DFT results

| compound | system | functional | remark | log10 of the reaction rate per free site in s⁻¹ from the gas at 1 Torr and 400 °C | log10 of the reaction rate per free site in s⁻¹ from the gas at 1 Torr and 550 °C | log10 of the reaction rate per free site in s⁻¹ from the gas at 1 Torr and 700 °C | common logarithm of the rate constant in s⁻¹ for the adsorbed reactant to cross the barrier at 400 °C |
|---|---|---|---|---|---|---|---|
| InN(000-1):H | reaction CH3(g) + H* → CH4(g) (abstraction by a radical) at a surface N atom, H on 3 of every 4 surface atoms, 1.30 nm² slab cell | transition-state theory on HSE06-D3(BJ)//r2SCAN+rVV10 | r2SCAN+rVV10 missed its lab check on barriers | 2.1 | 2.5 | 2.8 | 8.9 |